[r2SCAN+rVV10] cesium strontium cadmium sulfide Cs2SrCd2S4 (C2/m): hole mass (at 6° from c) = 0.74 m_e, hole mass (along b) = 2.5 m_e, hole mass (at 6° from the normal to the bc plane) = 4.4 m_e